DFT results

Eu3SnZnTe5 [R3m], +3% biaxial strain in the (0001) plane, other dimensions held by DFT (PBEsol) → max. atomic spin moment ms 6.870 μ_B, energy relative to the unstrained structure 14.57 meV/atom, half-trace of the in-plane stress tensor (compression negative) 2.380 GPa
C6H18Cr2N12 [R-3, No. 148], at 4 GPa by r2SCAN+rVV10 → max. atomic spin moment ms 2.664 μ_B
1T-PdSe2 [P-3m1] by r2SCAN+SOC → density of states within about 0.2 eV of the Fermi energy 0.375 states/eV per atom, avg. Fermi velocity vF 4.930 10⁵ m/s
GaLaO [P4/nmm, No. 129] by DFT-LDA → density of states within about 0.2 eV of the Fermi energy 0.573 states/eV per atom